Computed values

Calculations on an O atom (neighbours Zn at 1.96 Å (which has 4 O), In at 2.18 Å (4 O), In at 2.19 Å (3 O), In at 2.22 Å (5 O); 3.36 Å from the defect) at an O vacancy holding one H (charge 0; as H on metal; the missing O was bonded to 2 In and 1 Zn; nearest metals In at 1.9 Å, In at 2.2 Å, Zn at 2.4 Å, Ga at 3.4 Å and Ga at 3.6 Å) in InGaZnO4 (amorphous) with HSE06 on r²SCAN geometries (remark: a learned potential made the glass; it may ionize in a larger cell; this form is never the stable one in HSE06) yield an integrated s spin density within the atom's PAW sphere of 0.012 electrons and a spin-up minus spin-down p occupancy of the atom's PAW sphere of 0.060 electrons.